| crystal | space group | system | functional | energy of hydrolysis to SiH4 [eV per H₂O] |
|---|---|---|---|---|
| C49 HfSi2 | Cmcm | anion: Si | r²SCAN | -2.05 |